Calculated properties

At the r²SCAN level, neutral interstitial Sr (Sr_i) in SrPd2AsP (space group I4mm) (25-atom cell) shows a maximum change in position of a host atom of 2.505 Å.
At the PBE+D3(BJ) level, the neutral H interstitial (H_i) in TeSe5 (space group P1) (36-atom cell) shows a maximum change in position of a host atom of 0.476 Å.
At the GGA-PBE level, a neutral Cu interstitial in GeSiN2O (space group Cm) (30-atom cell) shows a maximum change in position of a host atom of 0.193 Å.
According to r²SCAN, a neutral N-site vacancy (V_N) in LiH2N (space group C2) (32-atom cell) has a maximum change in position of a host atom of 1.265 Å.